PbAl2I2Br6 in C2/m by rev-vdW-DF2 => ΔE_f -0.95 eV atom⁻¹
BeZn7Si4O16 in P2, monoclinic by DFT (r2SCAN) => ΔE_f -2.32 eV atom⁻¹
SnF2 in C2/c by rev-vdW-DF2 => ΔE_f -2.36 eV atom⁻¹ [measured: SnF2 (monoclinic, C2/c): formation enthalpy -649 kJ/mol]
VFeLa2O6 in P21/c, monoclinic by r2SCAN+U => ΔE_f -3.05 eV atom⁻¹